Simulation summary

Compound & Space group & System & Theory & E_vac − E_VBM [eV] \\
\hline
Rb3W2Cl9 & P63/mmc & (10-11) facet, outermost layer Cl, subsurface Rb, from the bulk band edges & r2SCAN+U+rVV10 & 5.8 \\